We ran r2SCAN meta-GGA on Y2RuAuAl4 (Amm2) and found that its minimum Ru–Al interatomic distance is 2.56 Å, its minimum Au–Al interatomic distance is 2.62 Å, its minimum Y–Ru interatomic distance is 2.87 Å and its minimum Y–Au interatomic distance is 2.94 Å.